At the PBEsol level, substitutional hafnium on the vanadium site (Hf_V) in VRu₂Zn in P4/mmm (doped with 25% hafnium) shows an electronic DOS in a window of about ±0.4 eV centered on the Fermi energy of 0.772 states/eV per atom.
According to PBEsol, substitutional palladium on the nickel site (Pd_Ni) in HfPtNi₄ in F-43m (substituted fraction x = 1/16) has an electronic DOS in a window of about ±0.4 eV centered on the Fermi energy of 1.130 states/eV per atom.
As measured, Mn3Ga (P63/mmc) has an ordered moment of 2.4 μB (D0_19, for Mn). According to PBEsol, hexagonal Mn₃Ga (remark: not the ground state) has an electronic DOS in a window of about ±0.4 eV centered on the Fermi energy of 1.365 states/eV per atom, a spin polarisation in the vicinity of the Fermi level of 47.73 % and a largest single-site spin moment (m_max) of 1.034 Bohr magnetons.
According to OFR2, NbAu₂ in P6/mmm has an electronic DOS in a window of about ±0.4 eV centered on the Fermi energy of 0.379 states/eV per atom.